DFT results

compound  system  method  remark  MTCS at 100 eV [Å²]  MTCS at 300 eV [Å²]  MTCS at 1000 eV [Å²]  MTCS at 3000 eV [Å²]
neutral Hf atom interacting with a neutral Hg atom in vacuum  lowest electronic state found, classical scattering, repulsive part of the potential, vs. center-of-mass energy  scalar-relativistic ωB97M-V  not checked against measurements  5.66  3.71  2.21  1.30